Simulation summary

crystal  system  method  result
polar o-HfO$_{2}$ co-doped with cation-site Al (3.12%) and anion-site F (1.56%)  no applied stress, Hf$_{31}$AlO$_{63}$F quasirandom supercell (one configuration), homogeneous reversal via polar-spacer layer interchange  r2SCAN+rVV10  volume per cation site (at the transition state) 34.92 Å³; calculated band gap (at the transition state) 5.55 eV
Hf$_{0.5}$Zr$_{0.5}$O$_{2}$:Ti (Pca2₁, Ti on 6.25% of cation sites)  (111) film biaxially strained by 0%, one Hf$_{15}$Zr$_{15}$Ti$_{2}$O$_{64}$ SQS, P reversal in 32 f.u., lowest path found, path unconstrained  r2SCAN+rVV10  volume per cation site (at the transition state) 33.40 Å³; calculated band gap (at the transition state) 3.79 eV
antipolar Pbca HfO$_{2}$ doped with 6.25 cat.% Ce that successively fills adjacent cation planes perpendicular to the b axis of the polar phase  no applied stress or strain, modeled with a Hf$_{30}$Ce$_{2}$O$_{64}$ cell  r2SCAN+rVV10  volume per cation site 33.37 Å³
Lu-doped rocksalt Ga$_{0.75}$Sc$_{0.25}$N with 8.33% of the cation sites substituted  stress-free, Ga$_{32}$Sc$_{12}$Lu$_{4}$N$_{48}$ SQS supercell, one configuration  r2SCAN+rVV10  volume per cation site 20.45 Å³
wurtzite AlN doped with 41.7% Sc on the cation sites  (0001) film, -2% biaxial strain, one Al$_{28}$Sc$_{20}$N$_{48}$ SQS  r2SCAN+rVV10  volume per cation site 23.31 Å³; c/a ratio 1.580; mean internal parameter u 0.3876; mean in-plane stress (positive if tensile) -5.2 GPa
polar orthorhombic (Pca21) ZrO2 with Cr on 12.5% of the cation sites and compensating vacancies on 3.12% of the O sites  stress-free, one quasi-random Zr28Cr4O62 cell, uniform polarization reversal with the polar and spacer layers swapping roles  r2SCAN+rVV10  volume per cation site (at the transition state) 33.30 Å³; calculated band gap (at the transition state) 1.69 eV
GaN (wurtzite), Si content 12.5% of cation sites, compensating cation vacancies 4.17% of cation sites  0 GPa, one Ga$_{40}$Si$_{6}$N$_{48}$ quasirandom supercell, spatially uniform +P to −P switching through P6_3/mmc  r2SCAN+rVV10  volume per cation site (at the transition state) 21.59 Å³; c/a ratio (at the transition state) 1.447; calculated band gap (at the transition state) 2.00 eV
HfO$_{2}$:Sr (Pca2₁, 3.12% cation-site substitution, 1.56% of O sites vacant for charge balance)  Hf$_{31}$SrO$_{63}$ SQS (one configuration), (111) film strained biaxially by 0%, collective polarization reversal, anions crossing the cation planes, Pbcm-mediated  r2SCAN+rVV10  volume per cation site (at the transition state) 32.78 Å³; calculated band gap (at the transition state) 3.94 eV